Simulation summary

Within SevenNet-0 (machine-learned potential), RuPtO4 (Cmmm) is found to have a volume of 11.1 Å³ per atom.

InGaMgO4 (R3m) was studied in r²SCAN, where its volume equals 11.6 Å³ per atom.

Within r²SCAN, Y₂SiC₂N₆ (C2/m) is found to have a formation energy from the elements of -0.80 eV/atom.

Hf₂Ti₄CN₅ (P3m1) was studied in MS1 (remark: doubtful: it includes the strain energy of another functional's geometry), where its formation energy from the elements equals -1.61 eV/atom.

Nb₅VAl₂ (I4/mmm) was studied in HSE03, where its volume equals 16.8 Å³ per atom.

Within PBEsol, LaLu₂Zn (P4mm) (keeping the LaSc₂Zn lattice) is found to have a resistivity–mean free path product in the basal plane of 12.14 10⁻¹⁶ Ω m² and an out-of-plane (c-axis) ρλ product of 26.36 10⁻¹⁶ Ω m².

Within r²SCAN, BaCaAg2AsP (C2/m) is found to have a formation energy from the elements of -0.89 eV/atom.

Within rigid-ion Morse (force field), ScZnAlO₄ (R3m) is found to have a c44 of 78.00 GPa, a Hill-averaged Poisson ratio of 0.340, a speed of sound (longitudinal, polycrystalline) of 8.143 km s⁻¹, a transverse wave speed c_T in a polycrystalline solid of 4.008 km s⁻¹ and an elastic-constant Debye temperature T_D of 609.0 K.

Within r²SCAN, CaVZnF6 (P312) (on the lattice of SrVZnF6) is found to have a lowest zone-center optical phonon frequency (negative if imaginary) of 132.9 1/cm.

Within PBEsol, Al₃AsSb₂ (Imm2) is found to have a theoretical band gap of 0.96 eV.

CoMg (Pm-3m) was studied in r²SCAN (remark: without LO-TO splitting), where its maximum zone-center phonon frequency (no LO-TO splitting) equals 287 1/cm.

Within AK13, Sr₂As₂O₂Te₂Se (C2/m) is found to have a mean electronic dielectric constant ε_∞ of 12.38 and a polarization-averaged long-wavelength refractive index of 3.518.